formula  space group  system  theory  calculated band-gap energy [eV]  measured
tetragonal AsO₄Y  I4₁/a  fixed ScAsO₄ cell  mBJ  6.75  -
cubic CuMoNbTi  F-43m  under biaxial strain of -0.5% in the (001) plane  WC  0.00  -
tetragonal MoRh  P4/mmm  -  optPBE-vdW  0.00  MoRh (phase not stated): band gap 0 eV (a metal, no gap)
cubic KNaSe  F-43m  -  sX-LDA  2.40  -